wurtzite indium(III) nitride, +1.2% biaxial strain in the (0001) plane; PBEsol; lattice strain perpendicular to the (0001) planes: -0.981 %
GaAlN2 (space group P3m1), +2% biaxial strain in the (0001) plane; PBEsol; lattice strain perpendicular to the (0001) planes: -1.037 %
graphite (C) (space group P63/mmc), -0.5% biaxial strain in the (0001) plane; rev-vdW-DF2; lattice strain perpendicular to the (0001) planes: -0.098 %
ZnSiN$_2$ (zinc silicon nitride) (space group R3m, No. 160), -1.5% biaxial strain in the (0001) plane; PBE+D3(BJ); lattice strain perpendicular to the (0001) planes: 0.752 %